Computed values

NiRh₆V₅ (Immm), [100] axis strained by -3%, remaining dimensions unchanged | HSE06 | electronic DOS in a window of about ±0.4 eV centered on the Fermi energy 0.554 states/eV per atom | energy relative to the unstrained structure 13.28 meV/atom | uniaxial stress (tension positive) -10.95 GPa